Computed values

Task: estimate the DD-r²SCAN result for the point defect Sc_Hf in baddeleyite-type hafnia (overall spin moment 2 μB when the defect charge is +1, 1 μB when it is 0) (remark: the same atoms are lower as another defect; such values missed their lab check).
Answer: vertical emission energy if radiative (electron capture at charge +1) 4.51 eV

Task: estimate the PBEsol + Boltzmann transport with a constant mean free path result for NiZr₂As₂ in P6₃/mmc (r2SCAN-optimized geometry) (remark: not checked against measurements).
Answer: transverse orbital magnetoresistance Δρ/ρ (averaged over three axes, with field times mean free path at 100 T nm) 3.5 %, transverse orbital magnetoresistance Δρ/ρ (averaged over three axes, with field times mean free path at 1000 T nm) 130 %, longitudinal orbital magnetoresistance Δρ/ρ (averaged over three axes, with field times mean free path at 100 T nm) 1.6 % and longitudinal orbital magnetoresistance Δρ/ρ (averaged over three axes, with field times mean free path at 1000 T nm) 24 %

Q: What does HSE06 on r²SCAN geometries give for an O atom (bonded to 1 In, 1 Ga and 2 Zn at 1.88 to 2.18 Å) in amorphous mixed oxide of indium, gallium and zinc in the atomic proportions 2:2:1 (pristine structure from quench run 2) (remark: such values missed their lab check; a learned potential made the glass)?
A: The quadrupole coupling C_Q of ¹⁷O is 2.54 MHz.

Task: estimate the DFT-HSE06 result for an N vacancy near the interface of SiO₂ on Si₃N₄ (distance to interface 1 = 5.8 Å, in a-Si₃N₄, Si coordination number 3) (remark: one site in one model; this method missed its lab check).
Answer: isotropic Si-29 hyperfine coupling of the atom with the most spin (charge state -2) -915.1 MHz